DFT (r2SCAN) predicts that ZrCu (Pm-3m) (species: O2) has a −ΔE_rxn for O2 uptake of 12.26 eV per molecule and a first-step O2 uptake by mass of 1.2 %.
DFT (r2SCAN) predicts that Al2InLa3H18 (P-3) (species: O2) has a −ΔE_rxn for O2 uptake of 10.06 eV per molecule and a first-step O2 uptake by mass of 8.0 %.
DFT (r2SCAN) gives Al6Pd3Li (P-3m1) (species: O2) a −ΔE_rxn for O2 uptake of 11.23 eV per molecule and a first-step O2 uptake by mass of 6.6 %.
DFT (r2SCAN) predicts that Rh6LuGe4 (P-6m2) (species: O2) has a −ΔE_rxn for O2 uptake of 8.73 eV per molecule and a first-step O2 uptake by mass of 2.2 %.
DFT (r2SCAN) predicts that ordered Ba0.5Sr0.5 (Pm-3m) (species: O2) has a −ΔE_rxn for O2 uptake of 11.89 eV per molecule and a first-step O2 uptake by mass of 7.1 %.
DFT (r2SCAN) predicts that ZnCa (Cmcm) (species: O2) has a −ΔE_rxn for O2 uptake of 12.78 eV per molecule and a first-step O2 uptake by mass of 7.6 %.
DFT (r2SCAN) gives ZrGeSb (Pnma) (species: O2) a −ΔE_rxn for O2 uptake of 9.28 eV per molecule and a first-step O2 uptake by mass of 11.2 %.
r2SCAN+rVV10 gives TlGaAs2 (Pmc21) (species: O2) a −ΔE_rxn for O2 uptake of 6.00 eV per molecule and a first-step O2 uptake by mass of 5.7 %.